Computed values

Zn_Hf near the a-HfO2/a-InGa3Zn2O8 interface, 1.0 Å into the amorphous HfO2 from interface 1, at a site bonded to 5 O by HSE06 hybrid DFT (remark: one site in one model; a metastable level; not converged with the cell's size; this method missed its lab check; includes rebonding) => vertical CTL (-1 → -2) referenced to the VBM of a-InGa3Zn2O8 3.53 eV, energy gained by relaxing the defect in charge state -2 from the geometry of charge state -1 2.08 eV, 1D configuration coordinate offset ΔQ, charge states -1/-2 10.4 amu^½ Å